{"formula": "H/RuAl(110) with 4.0 H atoms nm⁻² adsorbed on the originally clean surface", "case": "1.00 nm² slab cell", "xc": "rev-vdW-DF2//r2SCAN+rVV10", "remark": "r2SCAN+rVV10 missed its lab check on level shifts; r2SCAN+rVV10's magnetism here may be an artefact", "Φ [eV]": 4.95, "Φ(modified) − Φ(unmodified) [eV]": 0.02}
{"formula": "reaction of adsorbed cyclo[CCHCH2CH(O)CHCH] with adsorbed O to adsorbed cyclo[CCHCHCH(O)CHCH] and OH on Ru(10-15)", "xc": "optB88-vdW//rev-vdW-DF2", "remark": "the same calculation in rev-vdW-DF2 missed its lab check", "activation energy E_a (reference: reactants adsorbed separately) [eV]": 1.71}
{"formula": "YAl3N4", "sg": "Cm, monoclinic", "case": "antimony incorporated on the aluminum sublattice, ordered alloy, Wyckoff position 2a, coordinated by 4 N at an average distance of 1.96 Å", "xc": "G0W0 from r2SCAN + r2SCAN relaxation energies", "remark": "a charge may not be stable; the host's gap may be too narrow; not converged with the cell's size; not checked against measurements", "(+/2+) CTL above the VBM [eV]": 1.96, "(0/+) CTL above the VBM [eV]": 1.76}
{"formula": "N–Sc pair (neutral atoms, isolated)", "case": "state: lowest found, energy reference: free atoms", "xc": "scalar-relativistic PBE0", "remark": "not checked against measurements", "interaction energy at a separation of 0.1 Å [eV]": 10772.9, "interaction energy at a separation of 0.125 Å [eV]": 7558.7, "interaction energy at a separation of 0.15 Å [eV]": 5568.6, "interaction energy at a separation of 0.2 Å [eV]": 3273.3, "interaction energy at a separation of 0.25 Å [eV]": 2051.6, "interaction energy at a separation of 0.3 Å [eV]": 1356.3}
{"formula": "substitutional nitrogen impurity (N_O) in an amorphous oxide of In and Ga in the atomic ratio 2:1", "case": "where the host O had one 1.90 Å bond to Ga and two bonds to In of 2.03 and 2.18 Å", "xc": "HSE06 (relaxed in HSE06)", "remark": "a learned potential made the glass; not checked against measurements, and a related check on crystals missed; one site in one model", "effective U of the defect [eV]": 0.07}
{"formula": "HF-covered rutile TiO2(110) (5.2 HF/nm², initially bare)", "case": "1.15 nm² slab cell", "xc": "r2SCAN+rVV10", "remark": "a rebuilt layer, which a real surface needn't reach; sensitive to the slab's thickness", "change in the vacuum level from the unmodified surface, with potentials aligned deep in the slab [eV]": -0.07}
{"formula": "amorphous In-Zn oxide (In:Zn = 1:1)", "case": "In atom (with a share of the trapped electrons; neighbours O at 2.06, 2.23, 2.24 and 2.26 Å; nearest metal Zn at 2.73 Å; 4.39 Å from the defect) at interstitial H (charge -1; as a hydroxyl; nearest metals Zn at 2.4 Å, Zn at 2.5 Å, In at 2.5 Å, In at 2.6 Å and In at 2.7 Å)", "xc": "HSE06 on r2SCAN geometries", "remark": "such values missed their lab check, which had only other elements; a learned potential made the glass; it may ionize in a larger cell; metals trap two of the electrons, and in HSE06 such forms are almost never as stable as charge +1; includes a lasting rearrangement of the glass", "C_Q(¹¹⁵In) [MHz]": -248, "quadrupolar asymmetry parameter η_Q": 0.54}
{"formula": "gas-phase reaction cyclo[C(CH2CH3)CH2CH2CHCHCH] → cyclo[C(CH2)CH2CH2CHCHCH] + CH3", "xc": "optB88-vdW//PBE0-D3(BJ)", "ΔH_r(T = 298 K) [kJ/mol]": 263.0}
{"formula": "amorphous Ga-Zn oxide (Ga:Zn = 5:1)", "case": "Ga atom (with a share of the trapped electrons; neighbours O at 1.86, 1.90 and 1.93 Å; nearest metal Ga at 2.80 Å; 1.54 Å from the defect) at an O vacancy (charge 0; the missing O was bonded to 2 Ga and 2 Zn; nearest metals Ga at 1.5 Å, Ga at 1.7 Å, Zn at 2.5 Å, Zn at 2.6 Å and Ga at 3.3 Å)", "xc": "r2SCAN", "remark": "such values missed their lab check; a learned potential made the glass; the sign means little, as η is near 1", "NQCC C_Q for Ga-71 [MHz]": -11.4, "quadrupolar asymmetry parameter η_Q": 0.92}
{"formula": "reaction IrCl(CO)3(g) + 1/2 [AlI3]2(g) → Ir(s) + AlClI2(g) + 3 CO(g) + 1/2 I2(g)", "xc": "CCSD(T) with measured sublimation enthalpies", "ΔH_rxn(298 K) [eV]": 1.84}
{"formula": "the gas-phase dissociation GeMeEt → GeMe + C2H5", "xc": "B2GP-PLYP-D3(BJ)//ωB97X-D3(BJ)", "remark": "not checked against measurements", "bond dissociation energy at 0 K [eV]": 2.54}
{"formula": "bare (100)-oriented TaC surface", "case": "recoil ejection of C from the surface, outermost C atom with 5 C-Ta bonds to the surface, 9.255 eV recoil along the outward surface normal, 0.79 nm² cell, 0 K, single trajectory", "xc": "r2SCAN molecular dynamics", "C restoring force (t = 51.16 fs) [eV/Å]": 0.58, "C restoring force (t = 66.25 fs) [eV/Å]": 0.29}
{"formula": "the reaction SiCl* + H* → HCl* + Si* on Si-terminated tetragonal MoSi2(112) precovered with 7.3 Si per nm²", "case": "1.24 nm² cell", "xc": "optB88-vdW//rev-vdW-DF2", "remark": "the same calculation in rev-vdW-DF2 missed its lab check on clean surfaces' barriers; the surface itself rearranges; the layer rearranges into a lower form than its reference; the barrier may be too high, as the path starts above the reactants' lowest state; the search may have missed a lower arrangement of the layer", "activation energy E_a (reference: reactants adsorbed separately) [eV]": 2.01, "activation barrier for the back reaction starting from separately adsorbed products [eV]": 0.46}
{"formula": "ZnInGaO4", "sg": "R3m, rhombohedral", "case": "lithium incorporated on the gallium sublattice", "xc": "DD-RSH-CAM", "remark": "the host's gap may be too wide", "(0/+) CTL above the VBM [eV]": 1.54, "(0/+) CTL below the CBM [eV]": 2.92, "(−/0) CTL above the VBM [eV]": 2.05, "(−/0) CTL below the CBM [eV]": 2.42, "(2−/−) CTL above the VBM [eV]": 2.98, "(2−/−) CTL below the CBM [eV]": 1.49}
{"formula": "non-crystalline In-Zn oxide of metal composition In:Zn = 1:3", "case": "Zn atom (neighbours O at 1.91, 1.92 and 2.01 Å; nearest metal Zn at 3.01 Å; 2.0 Å from the defect) at an O vacancy (charge +1; the missing O was bonded to 1 In and 3 Zn; nearest metals Zn at 1.8 Å, Zn at 2.0 Å, Zn at 2.4 Å, In at 2.6 Å and Zn at 3.1 Å)", "xc": "LAK on r2SCAN geometries", "remark": "a learned potential made the glass; it may ionize in a larger cell; this form is never the stable one in HSE06", "site-projected s spin magnetisation (PAW sphere) [electrons]": 0.030, "on-site p spin magnetisation within the PAW radius [electrons]": 0.037, "d spin density integrated over the atom's PAW sphere [electrons]": 0.009}
{"formula": "β-Ga2O3:Sb (C2/m) with [Sb] = 1.6×10²¹ cm⁻³ (4.17% of the Ga sites)", "case": "r2SCAN cell dimensions of the dopant-free crystal, periodic neutral dopants on 6-coordinate sites with O ligands, local point group m, spin-orbit effects excluded", "xc": "TASK on r2SCAN geometries", "remark": "not checked against measurements; another form is close in energy, and other methods may prefer it", "computed mean energy of the Sb s level in the gap (above the valence band edge) [eV]": 2.67, "computed bottom of the Sb s level in the gap (above the valence band edge) [eV]": 2.48, "computed top of the Sb s level in the gap (above the valence band edge) [eV]": 2.74, "filling of the Sb s level in the gap [%]": 100, "share on Sb of the Sb s level in the gap [%]": 36}